Computed values

With DD-PBE0 on HSE06 geometries, we obtain for a tantalum-on-titanium substitution in rutile (TiO2) (charge 0, spin 1/2, about C2v symmetry, nucleus: Ti with 6 O at 1.86 to 2.03 Å, 2.86 Å from the atom with the most spin, the lower in isotropic coupling's size of 2 such) (remark: hardly checked against measurements for such a metal; the defect's images may have set the spin's place; the orbital term is left out, and may be large) an axial ⁴⁷Ti hyperfine coupling b (A∥ = a + 2b) of -1.48 MHz. Calculations on a germanium-on-lanthanum substitution in hexagonal La2O3 (space group P-3m1) (net spin 1 μB at charge 0 and 0 μB at charge -1, in a metastable form at charge -1) with DFT-r2SCAN (remark: one charge is never the lowest (negative U); the host also self-traps holes; such energies were too low in their lab check) yield a vertical emission energy if radiative (hole capture at charge -1) of 0.64 eV and a vertical photoionization energy (hole release from charge 0) of 3.78 eV. With transition-state theory on RPBE with PBEsol's prefactor, we obtain for a single Ni adatom at a B step (with a triangular microfacet) of Hf(0001) (remark: the same calculation in r2SCAN+rVV10 missed its lab check on barriers; the program warned about an electronic state) a rate per path of descending the step by a hop (25 °C) of 8.8e-10 s⁻¹, a rate per path of descending the step by a hop (100 °C) of 1.9e-05 s⁻¹, a rate per path of descending the step by a hop (250 °C) of 1.7 s⁻¹ and a rate per path of descending the step by a hop (400 °C) of 930 s⁻¹. Calculations on Y,Ta:HfO2, orthorhombic Pbcn, 6.25% Y + 6.25% Ta on cation sites (clamped to the polar phase's (001) plane at -2% biaxial strain, in its own lowest orientation, one quasi-random Hf28Y2Ta2O64 cell) with HSE06 on r2SCAN+rVV10 geometries (remark: not checked against measurements) yield a calculated band gap (counting any defect levels) of 5.94 eV.